Computed values

Task: estimate the HISS+SOC result for ordered GeS0.6Te0.4 in No. 12.
Answer: theoretical band gap 0.60 eV

Q: What does HSE06+D3(BJ) give for ordered TiS1.5Se0.5 in No. 164 (at the lattice parameters of Hf2S3Se)?
A: The theoretical band gap is 0.68 eV.